Computed values

According to PBEsol (partly with r²SCAN force constants) + T-matrix and Boltzmann transport, a Mg-for-C substitution in 4H-SiC in P63mc, no. 186 (4H, C k site, charge state +2, 2 unpaired electrons, off-site Mg, free-carrier scattering neglected, defect concentration 1×10²⁰ cm⁻³, directionally averaged) (remark: the same calculation in r2SCAN missed its lab check on dopants that give free carriers; the defect's scattering is probably a little low; leaves out scattering by the defect's spin or reorientation; may not be converged in the phonon mesh; from a small supercell, whose images affect the defect strongly) has a lattice thermal conductivity at 200 K of 218 W/(m K), a lattice thermal conductivity at 400 K of 108 W/(m K) and a lattice thermal conductivity at 600 K of 78.1 W/(m K).